DFT results

## monoclinic SiP2O7 (P21/c)
DFT (r2SCAN) results
minimum phosphorus–oxygen bond distance d_min: 1.50 Å
minimum silicon–oxygen bond distance d_min: 1.74 Å

## LaCuAg (C2/m)
DFT (r2SCAN) results
nearest-neighbour spacing d(Cu–Cu): 2.51 Å
minimum copper–silver bond distance d_min: 2.69 Å
minimum lanthanum–copper bond distance d_min: 3.02 Å

## LiAmVF6 (P-31c)
r2SCAN+U results
minimum lithium–fluorine bond distance d_min: 2.02 Å
minimum vanadium–fluorine bond distance d_min: 2.03 Å
minimum americium–fluorine bond distance d_min: 2.35 Å

## Rb2ReI2Br4 (I4/m)
r2SCAN+rVV10 results
minimum rhenium–bromine bond distance d_min: 2.52 Å
minimum rhenium–iodine bond distance d_min: 2.74 Å
minimum rubidium–bromine bond distance d_min: 3.63 Å

## Fe4Ni15Ge (P4/mmm)
DFT (r2SCAN) results
nearest-neighbour spacing d(Ni–Ni): 2.47 Å
minimum iron–nickel bond distance d_min: 2.48 Å
minimum nickel–germanium bond distance d_min: 2.49 Å

## ZrVO4 (I4_1md)
r2SCAN+U results
minimum vanadium–oxygen bond distance d_min: 1.89 Å
minimum zirconium–oxygen bond distance d_min: 2.06 Å

## Pt8Al2Ge (C2/m)
DFT (r2SCAN) results
minimum platinum–germanium bond distance d_min: 2.47 Å
minimum platinum–aluminum bond distance d_min: 2.52 Å

## Ba2CaNpO6 (P21/c)
r2SCAN+U results
minimum neptunium–oxygen bond distance d_min: 2.07 Å
minimum calcium–oxygen bond distance d_min: 2.32 Å
minimum barium–oxygen bond distance d_min: 2.70 Å